DFT results

Within rev-vdW-DF2, O3* dissociation to O2* + O* on O/Rh(111) with an initial coverage of 9.9 O atoms/nm² (1.01 nm² cell) (remark: the saddle has no imaginary mode on a rigid slab; the layer rearranges into a higher form than its reference, and a lower one may exist; the search may have missed a lower arrangement of the layer) is found to have a r‡(O–O), breaking bond of 1.93 angstrom, a net Bader charge on the adsorbate in the activated complex of -0.69 e and a ZPVE correction to the forward barrier height of 0.00 eV. the reactant complex of the gas-phase reaction HfCp2Cl2 + SiH3NHSiH3 → Hf(N(SiH3)2)CpCl2 + CpH (singlet; second reactant: a molecular model of an imide bridge; surface modeled: silicon nitride) was studied in ωB97X-D3(BJ), where its S − ΣS(free reactants) at 298 K, 1 bar equals -175.9 J/(mol K) and its Hirshfeld charge of the first reactant fragment equals 0.12 e. Within one-shot HSE06 on r2SCAN+rVV10 orbitals and geometries, a freestanding (010)-oriented antipolar Pbca ZrO2 thin film with a thickness of 8 cation layers (indexed on a 10.1 × 5.3 × 5.1 Å cell, bare) (remark: this method missed its lab check; the k-mesh can miss a band edge) is found to have an ionisation energy from the bulk band edge (mean of both faces) of 9.68 eV. CH3N(C)CH3 on Al/Rh-terminated RhAl(110) was studied in rev-vdW-DF2, where its shortest adsorbate-to-substrate C–Rh bond distance equals 2.00 angstrom and its longest C–N bond in the adsorbed species equals 1.47 angstrom. Within ωB97M-V//ωB97X-D3(BJ), the gas-phase dissociative ionization e⁻ + (CF3)2CO → CF3CO⁺ + CF3 + 2 e⁻ (parent molecule: hexafluoroacetone) is found to have a thermochemical threshold E_th(0 K) of 12.09 eV. An O atom (bonded to 1 In, 2 Ga and 1 Zn; 2.74 Å from the defect) at interstitial H (charge -1; as a hydroxyl; nearest metals Zn at 2.4 Å, Zn at 2.5 Å, Ga at 2.5 Å, Zn at 2.8 Å and In at 3.1 Å) in amorphous In-Ga-Zn-O (In:Ga:Zn = 1:3:2) was studied in HSE06 on r2SCAN geometries (remark: such values missed their lab check; a learned potential made the glass; metals trap two of the electrons, and in HSE06 such forms are almost never as stable as charge +1; includes a lasting rearrangement of the glass), where its ¹⁷O quadrupolar coupling constant C_Q equals -2.99 MHz. the gas-phase reaction Al(CH3CH(CH3)O)(CH3)2 + Si(OCH3)(OSiH3)3 → Al(CH3CH(CH3)O)(CH3O)(CH3) + Si(CH3)(OSiH3)3 (second reactant: a molecular model of a methoxy group; surface modeled: silica) was studied in ωB97M-V//ωB97X-D3(BJ) (remark: not checked against measurements), where its ΔH‡(298 K) relative to separated reactants on the singlet surface equals 11.0 kJ/mol. Within transition-state theory on ωB97M-V//r2SCAN+rVV10, RuO4 adsorbed on a full inhibitor layer of HCOOH (bound by HCOOH + OH* → CHO2* + H2O; 1.4 per nm²), less one molecule per cell, on methylated amorphous SiO2 with 2.8 Si-CH3/nm² and 1.4 OH/nm² (model of SiOCH) (1.45 nm² cell) (remark: not checked against measurements; one patch of a glass that a learned potential made; the slab may have a lower form; with estimated vibrations) is found to have an activation energy of non-dissociative desorption at 250 °C (Arrhenius) of 0.45 eV, a log10 k_des (k_des in s⁻¹) for desorption of the intact molecule at 150 °C of 10.0, a log10 k_des (k_des in s⁻¹) for desorption of the intact molecule at 250 °C of 11.1 and a log10 k_des (k_des in s⁻¹) for desorption of the intact molecule at 350 °C of 11.8. One CO molecule in non-crystalline Si4O5N2 (at one cell's lowest site, centred 3.04 Å from the nearest atom of the undisturbed glass, closest contact C to O 2.93 Å, at rest) was studied in r2SCAN+rVV10 (remark: a learned potential made the glass; for the intact gas, which may also react with the glass; a lower site may be missing), where its net charge of the molecule from Bader analysis equals -0.01 e, its internuclear distance of the molecule's bond equals 1.137 angstrom, its max. atomic displ. (host atoms) equals 0.05 angstrom and its glass-network distortion energy ΔE_dist equals 0.01 eV. A Ga atom (bonded to 4 O; 3.92 Å from the defect) at an O vacancy holding two H (charge +2; as one H on metal and a hydroxyl; the missing O was bonded to 1 In and 2 Ga; nearest metals Ga at 1.6 Å, Ga at 2.0 Å, In at 2.6 Å, Ga at 3.2 Å and Ga at 3.3 Å) in amorphous In-Ga-Zn-O (In:Ga:Zn = 1:4:1) was studied in LAK on r2SCAN geometries (remark: such values missed their lab check; a learned potential made the glass), where its C_Q(⁷¹Ga) equals 11.2 MHz. Hf(cyclo[CCHCHCHCH])Cl3 adsorbed on Si-terminated HfSi(210) (axes b < c < a) was studied in RPBE//rev-vdW-DF2 (remark: the same calculation in rev-vdW-DF2 missed its lab check), where its E_f (vs. Hf(s), CH4(g), HCl(g), H2(g)) equals 1.40 eV. Within PBEsol + Kubo-Greenwood, a random distribution of aluminum vacancies in Ni2Al3 (P-3m1, trigonal) (12.0 per 100 lattice sites, or 20% of the Al sites, atoms at rest, averaged over directions) (remark: not checked against measurements; the lattice partly rebuilt itself on relaxing; a cell changed shape, which a film might not allow) is found to have a residual resistivity ρ_0 of 65.0 uOhm cm and a residual electrical resistivity normalized by defect concentration of 5.4 μΩ cm per % of sites. Within harmonic transition-state theory on RPBE//rev-vdW-DF2, the dissociation of adsorbed OSiO into adsorbed SiO and O on Ru(10-15) is found to have a log10 of the forward rate constant in s⁻¹ at 200 °C of 2.5, a log10 of the forward rate constant in s⁻¹ at 300 °C of 4.3, a log10 of the forward rate constant in s⁻¹ at 400 °C of 5.6 and a lg(k_rev/s⁻¹) at 300 °C, site-normalised, unit coverages of 1.7. N on O's site next to interstitial H in Cu2O (Pn-3m) (charge 0, atom: O with 4 Cu at 1.83 to 1.87 Å, 3.3 Å from the defect) was studied in PBEsol ΔSCF on r2SCAN geometries (remark: such values missed their lab check), where its O 1s binding energy shift with respect to the pristine bulk equals -0.12 eV. Within PBE0-D3(BJ)//ωB97X-D3(BJ), gaseous MoCl4(OH)⁻ (triplet, anion of: tetrachloro(hydroxo)molybdenum) (remark: the singlet is spin-contaminated, so the true gap is probably about twice this) is found to have a S–T gap E_singlet − E_triplet (without ZPVE) of 0.37 eV. The reaction Hf(acac)2* + F* + Hacac(g) → Hf(acac)3* + HF(g) at a top Hf atom (originally bonded to already come out onto the surface, 6.3 Å from its site, and has 6 F) on fluorinated m-HfO2(-111) with 18.3 F/nm² (in a rebuilt form of the surface, 1.31 nm² cell) was studied in ωB97M-V//r2SCAN+rVV10 (remark: not checked against measurements; crowded by its periodic images; the surface has many rebuilt forms, and lower ones may exist; the surface is metastable, as it has a lower form), where its reaction energy of the ligand's uptake equals -0.27 eV.